rev-vdW-DF2 gives H2(ads) on NiSi2(111) with Si termination and a precoverage of 13.0 Si/nm² (surface cell area 1.15 nm²) an intra-adsorbate H–H bond length of 0.75 Å.